AlFe (#221) ([100] tensile deformation with full transverse and shear relaxation) was studied in DFT (r2SCAN) (remark: this method missed its lab check; a lower, probably false magnetic state was set aside; run without spin, though a magnetic state lies lower at the highest stress; in r2SCAN an instability sets in before the peak), where its ideal tensile strength (first maximum of the true stress) equals 23.2 GPa and its ideal strength normalized by Young's modulus equals 0.115.
Within DFT (PBEsol), ideal, defect-free bcc Mo (uniaxial tension normal to (431) at 0 K, lateral lattice fixed, no shear, minimal cell (slip suppressed)) (remark: not checked against measurements) is found to have a theoretical tensile strength (peak normal stress) of 45.8 GPa.
Within DFT (r2SCAN), ZrN (#225) ([221] tensile deformation with full transverse and shear relaxation) (remark: this method missed its lab check) is found to have an ideal tensile strength (first maximum of the true stress) of 49.5 GPa and an ideal strength normalized by Young's modulus of 0.146.
Within HSE06 on r²SCAN geometries, SnBaO3 (#221) (cubic perovskite structure, stretched along [100] with the remaining stresses relaxed to zero) (remark: the same calculation in r2SCAN missed its lab check; in r2SCAN an instability sets in before the peak) is found to have an ideal tensile strength estimated at the r2SCAN peak strain of 19.6 GPa.
ZnO (#186) (hexagonal wurtzite, uniaxial [2-1-10] tension superimposed on a constant hydrostatic tensile preload of 2 GPa, other stresses relaxed, stress and strain zeroed after preloading) was studied in HSE06 on r²SCAN geometries (remark: not checked against measurements), where its ideal tensile strength estimated at the r2SCAN peak strain equals 19.9 GPa.
Within DFT (r2SCAN), the Σ3 (111)[1-10] symmetric tilt grain boundary in CsCl-type RhAl (pulled along its normal at 0 K with the lateral lattice held, 28-site bicrystal 4.2 Å across at its narrowest with boundaries 12 Å apart, 450 eV cutoff) (remark: not checked against measurements; usually a few % past an instability) is found to have a theoretical tensile strength (peak normal stress) of 20.9 GPa.
the symmetric tilt grain boundary (11-21)[1-100] in hexagonal close-packed titanium (cutoff 450 eV, 36-site bicrystal, shortest transverse dimension 5.1 Å, GBs spaced 13 Å, strained in tension along the normal at 0 K with transverse lattice vectors frozen) was studied in DFT (r2SCAN) (remark: not checked against measurements; a lower structure of the boundary may exist; the cell's two boundaries interact; usually a few % past an instability), where its theoretical tensile strength (peak normal stress) equals 18.4 GPa.
Ge3N4 (#176) (isostructural with β-Si3N4, [10-10] tensile strain under uniaxial stress conditions) was studied in HSE06 on r²SCAN geometries (remark: the same calculation in r2SCAN missed its lab check), where its ideal tensile strength estimated at the r2SCAN peak strain equals 47.4 GPa.
Within DFT (PBEsol), AlP (#216) ([100] tensile deformation with full transverse and shear relaxation) (remark: the same calculation in r2SCAN missed its lab check; in r2SCAN an instability sets in before the peak) is found to have an ideal tensile strength (first maximum of the true stress) of 29.9 GPa.
Ga occupying Al lattice sites at the Σ7 (321)[-111] symmetric tilt grain boundary in fcc Al (boundary decorated with one Ga atom per 0.30 nm², elongated along its normal at 0 K with the cross-section held fixed, bicrystal cell of 52 sites, smallest width 4.9 Å, interboundary distance 14 Å) was studied in DFT (PBEsol) (remark: not checked against measurements; a rearranged structure's, as it gave way in part first, so it may depend much on the loading steps; usually a few % past an instability), where its theoretical tensile strength (peak normal stress) equals 9.2 GPa.
Within DFT (r2SCAN), Mo3Si (#223) (Cr3Si-type, uniaxial tension along [111], other stress components relaxed) (remark: this method missed its lab check) is found to have an ideal tensile strength (first maximum of the true stress) of 32.8 GPa and an ideal strength normalized by Young's modulus of 0.105.
Within DFT (PBEsol), LiF (#225) ([111] tensile deformation with full transverse and shear relaxation) (remark: the same calculation in r2SCAN missed its lab check; in r2SCAN an instability sets in before the peak) is found to have an ideal tensile strength (first maximum of the true stress) of 36.1 GPa.
Within DFT (PBEsol), Al2MgO4 (#227) (spinel structure, uniaxial tension along [110], other stresses relaxed) (remark: the same calculation in r2SCAN missed its lab check; in r2SCAN an instability sets in before the peak) is found to have an ideal tensile strength (first maximum of the true stress) of 30.5 GPa.
An ordered alloy with osmium at a site fraction x = 1/16 on the ruthenium sublattice of Ru (#194) (P-6m2 Ru15Os cell, zero net charge, [0001] tensile loading, transverse and shear stresses relaxed) was studied in RPBE (remark: not checked against measurements; earlier instabilities weren't tested; the pure host has one before its peak), where its ideal tensile strength (first maximum of the true stress) equals 39.3 GPa and its engineering tensile strain at peak stress equals 10.5 %.
An ordered alloy with Sn on 1 of 8 Al sites in AlN (P63mc) (wurtzite structure, neutral Al7SnN8 cell of symmetry Cm, in tension along [0001], other stresses relaxed) was studied in DFT (r2SCAN) (remark: not checked against measurements; the cell distorts with no load, and only one orientation of that was followed; earlier instabilities weren't tested), where its ideal tensile strength (first maximum of the true stress) equals 29.5 GPa, its engineering tensile strain at peak stress equals 11.9 % and its ideal tensile strength change (σ_alloy − σ_host)/σ_host equals -31.0 %.
Within DFT (PBEsol), CuBe (Pm-3m) (in tension along [111], other stresses relaxed) (remark: the same calculation in r2SCAN missed its lab check; in r2SCAN an instability sets in before the peak) is found to have an ideal tensile strength (first maximum of the true stress) of 27.4 GPa.
Within DFT (r2SCAN), an ordered alloy with scandium at a site fraction x = 1/16 on the tungsten sublattice of W (#229) (uncharged W15Sc ordered cell, symmetry Pm-3m, pulled along [100] under uniaxial stress) (remark: not checked against measurements; earlier instabilities weren't tested) is found to have an ideal tensile strength (first maximum of the true stress) of 31.3 GPa, an engineering tensile strain at peak stress of 15 % and an ideal tensile strength change (σ_alloy − σ_host)/σ_host of -3.3 %.
AlAs (#216) ([111] tensile test at a constant confining pressure of 8 GPa, other stresses relaxed, stress and strain measured from the hydrostatically compressed state) was studied in DFT (PBEsol) (remark: not checked against measurements), where its ideal tensile strength (first maximum of the true stress) equals 23.8 GPa and its engineering tensile strain at peak stress equals 25 %.
Within RPBE, Pd2Si (#189) (Fe2P-type, uniaxial tension along [10-10], other stress components relaxed) (remark: the same calculation in r2SCAN missed its lab check; the structure may change to another form before the highest stress; in r2SCAN an instability sets in before the peak) is found to have an ideal tensile strength (first maximum of the true stress) of 11.8 GPa.